crystal, space group, functional, bottom of the unoccupied 4f states (r2SCAN+U) [eV], uppermost filled 4f level position calculated with r2SCAN + Hubbard U [eV]
EuBeSiS4, #23, "r²SCAN+U, with Eu²⁺ and U = 5 eV", 10.9, 0.4
cubic europium(II) chloride, -, "r²SCAN+U, with Eu²⁺ and U = 5 eV", 12.0, 1.7
cesium europium chloride, #221, "r²SCAN+U, with Eu²⁺ and U = 5 eV", 12.6, 2.4
EuAu5, #191, "r²SCAN+U, with Eu²⁺ and U = 5 eV", 8.3, -2.2
EuSiF6, #163, "r²SCAN+U, with Eu²⁺ and U = 5 eV", 15.0, 4.1
EuB2O3F2, P31m, "r²SCAN+U, with Eu²⁺ and U = 5 eV", 13.8, 2.8
Li2BaEuF6, #225, "r²SCAN+U, with Eu²⁺ and U = 5 eV", 14.3, 3.2
Eu3(AsO4)2, #166, "r²SCAN+U, with Eu²⁺ and U = 5 eV", 13.3, 2.7
EuInAlS4, #40, "r²SCAN+U, with Eu²⁺ and U = 5 eV", 11.1, 0.6
EuZr(BO3)2, #148, "r²SCAN+U, with Eu²⁺ and U = 5 eV", 13.1, 2.4
Eu2GeO4, #4, "r²SCAN+U, with Eu²⁺ and U = 5 eV", 12.8, 2.3
europium(II) sulfate, #82, "r²SCAN+U, with Eu²⁺ and U = 5 eV", 13.3, 2.3
EuTe, F-43m, "r²SCAN+U, with Eu²⁺ and U = 5 eV", 10.3, -0.1
CaEu2H5Br, #160, "r²SCAN+U, with Eu²⁺ and U = 5 eV", 8.8, -1.5
Eu(HF2)F, #129, "r²SCAN+U, with Eu²⁺ and U = 5 eV", 15.6, 4.8
Rb2Eu2Po2O, #139, "r²SCAN+U, with Eu²⁺ and U = 5 eV", 10.5, 0.4